We ran r2SCAN on AgRhS₂ in #12 and found that its density is 6.13 g/cm³, its energy above competing phases is 18 meV/atom and its cohesive energy is 4.00 eV/atom.